Computed values

DFT-r2SCAN predicts that the 11 non-hydroxyl O atoms (those within 4 Å of the defect) at interstitial H (charge +1; as a hydroxyl; nearest metals Zn at 2.4 Å, In at 2.6 Å, In at 2.7 Å, In at 2.8 Å and In at 2.8 Å) in a-InGaZnO4 (cooling rate 3 K/ps) (remark: not checked against measurements; a learned potential made the glass; without the cell's charged background, about 0.2 eV higher per unit of positive charge) has a mean O 1s binding energy shift in the initial-state approximation, relative to the same atoms without the defect of 0.02 eV.